DFT results

Q: What does RPBE on rescaled r2SCAN geometries give for cleavage through a sheet of Cu on Ru sites in the (0001) plane of Ru [P63/mmc] (15.79 Cu per nm² or 1 per primitive cell of the plane, neutral cell, cut between atomic planes 2.13 Å apart) (remark: the same calculation in r2SCAN missed its lab check)?
A: The change in relaxed cleavage energy per copper atom (energy of segregation from the crystal to the cleaved surface, negative means embrittlement) is -0.72 eV and the relative change in relaxed W_sep vs. the pure crystal is -37.4 %.